Simulation summary

orthorhombic Ba2CdS3 (barium cadmium sulfide) (No. 71) by r2SCAN → lowest optical phonon at the zone centre (negative if imaginary) -100.9 cm⁻¹, mean electronic relative permittivity 5.418, long-wavelength refractive index (mean over directions) 2.328
trigonal MgCdHg4Te6 (magnesium cadmium mercury telluride) (No. 156), +0.5% biaxial strain in the (0001) plane by PET-OMat-S (machine-learned potential) → energy relative to the unstrained cell 0.385 meV/atom, mean in-plane stress, positive in tension 0.339 GPa
monoclinic Ca3Fe2CuO6 (calcium iron copper oxide) (No. 12) by MS-B86bl → magnetic moment 0.58 μB per atom
orthorhombic Ca2Mg2AsS2Cl (No. 44) by HSE06 → calculated band gap 2.64 eV
trigonal CSi5 (No. 156) by PBEsol → bulk modulus 102 GPa
orthorhombic NaSe3 (sodium selenide) (No. 44) by SevenNet-0 (machine-learned potential) (remark: without LO-TO splitting) → highest zone-center phonon 252 cm⁻¹
tetragonal intermetallic HfZr2Ru3 (No. 123) by PBEsol → volume 16.8 Å³ per atom
monoclinic Al2ZrN2 (aluminum zirconium nitride) (No. 12) by r2SCAN+rVV10 → volume 11.6 Å³ per atom